First-principles data

Task: estimate the r²SCAN molecular dynamics result for the recoil ejection of S from the surface of initially bare Mo(110), then modified (added S: 10.7 per nm²) (kick along the outward normal to the S atom, which has 3 S-Mo bonds to the surface and is outermost, 0.84 nm² cell at 0 K, one trajectory after a recoil of 5.605 eV).
Answer: instantaneous restoring force experienced by S at time 9.38 fs 3.71 eV/Å, instantaneous restoring force experienced by S at time 21.23 fs 3.28 eV/Å, instantaneous restoring force experienced by S at time 37.96 fs 1.54 eV/Å, instantaneous restoring force experienced by S at time 57.39 fs 0.77 eV/Å and instantaneous restoring force experienced by S at time 87.11 fs 0.29 eV/Å